Computed values

WC run on rhombohedral ordered Ga0.5In0.5Se [#160] (remark: doubtful: it includes the strain energy of another functional's geometry) finished: formation energy from the elements = -0.38 eV atom⁻¹
DFT (PBEsol) run on rhombohedral CsRb2AsF6 [#146] finished: formation energy from the elements = -2.52 eV atom⁻¹